KAlP4O12 in C2/m, #12, holes by HSE06 with spin–orbit coupling (remark: The holes are so heavy that they may hop rather than move in bands, which the calculation assumes) -> Seebeck coefficient at 300 K (doping 1e+18 per cm³) 693 μV/K, Seebeck coefficient at 300 K (doping 1e+19 per cm³) 494 μV/K, Seebeck coefficient at 300 K (doping 1e+20 per cm³) 296 μV/K, Seebeck coefficient at 300 K (doping 1e+21 per cm³) 100 μV/K
Ag2HgSiS4 in Pmn21, #31, conduction electrons by r²SCAN with spin–orbit coupling -> Seebeck coefficient at 300 K (doping 1e+18 per cm³) -295 μV/K, Seebeck coefficient at 300 K (doping 1e+19 per cm³) -123 μV/K, Seebeck coefficient at 300 K (doping 1e+20 per cm³) -35 μV/K
CaPdTeO6 in P-31c, electrons by HSE06 with spin–orbit coupling -> Seebeck coefficient at 300 K (doping 1e+18 per cm³) -788 μV/K, Seebeck coefficient at 300 K (doping 1e+19 per cm³) -589 μV/K, Seebeck coefficient at 300 K (doping 1e+20 per cm³) -390 μV/K, Seebeck coefficient at 300 K (doping 1e+21 per cm³) -189 μV/K
La4N2Se2S in C2/m, #12, holes by r²SCAN with spin–orbit coupling (remark: The undoped crystal's own electrons and holes change the coefficient by 10 μV/K or more up to 10¹⁸ per cm³ at 900 K, and the second set's often at heavier doping and lower temperature too. Those values hang on the gap, and on giving electrons and holes the same relaxation time. r2SCAN usually makes a gap too narrow. HSE06 gives these bands a gap of 1.62 eV) -> Seebeck coefficient at 300 K (doping 1e+18 per cm³) 481 μV/K, Seebeck coefficient at 300 K (doping 1e+19 per cm³) 286 μV/K, Seebeck coefficient at 300 K (doping 1e+20 per cm³) 118 μV/K, Seebeck coefficient at 300 K (doping 1e+21 per cm³) 42 μV/K